{"formula": "W", "sg": "Im-3m", "case": "interstitial I, most stable site, I next to 9 W, host W displaced off the lattice sites", "xc": "DFT-r2SCAN", "vibrational energy ħω of I in the fixed host (lowest of three modes) [meV]": 21, "vibrational energy ħω of I in the fixed host (middle of three modes) [meV]": 34, "vibrational energy ħω of I in the fixed host (highest of three modes) [meV]": 40}
{"formula": "rhodium", "sg": "Fm-3m", "case": "vacancy-trapped iodine, I adjacent to 12 Rh", "xc": "DFT-r2SCAN", "vibrational energy ħω of I in the fixed host (lowest of three modes) [meV]": 15, "vibrational energy ħω of I in the fixed host (middle of three modes) [meV]": 15, "vibrational energy ħω of I in the fixed host (highest of three modes) [meV]": 15}
{"formula": "iridium", "sg": "Fm-3m", "case": "I_i diffusion, path through substitutional I formed by Ir kick-out, highest saddle of the 3D percolating pathway, 4 Ir adjacent to I, host Ir in off-lattice positions", "xc": "DFT-r2SCAN", "vibrational energy ħω of I in the fixed host (lower of two modes across the path) [meV]": 36, "vibrational energy ħω of I in the fixed host (higher of two modes across the path) [meV]": 37}
{"formula": "Al3Sc", "sg": "Pm-3m", "case": "I trapped at a vacancy of Al, I next to 4 Sc and 8 Al", "xc": "DFT-r2SCAN", "vibrational energy ħω of I in the fixed host (lowest of three modes) [meV]": 9, "vibrational energy ħω of I in the fixed host (middle of three modes) [meV]": 15, "vibrational energy ħω of I in the fixed host (highest of three modes) [meV]": 15}